Simulation summary

Task: estimate the r2SCAN+rVV10 with HSE06 band edges result for the hexagonal Re(10-11)/sillenite-type Bi12GeO20(110) interface (remark: this method failed a lab check: a barrier's change between two metals on one substrate).
Answer: electron barrier 0.98 eV

Task: estimate the r2SCAN with hybrid band edges result for amorphous NbSmO4 on Ge (remark: a learned potential made the glass; this method failed its lab check; 4f levels left out).
Answer: electron barrier 1.748 eV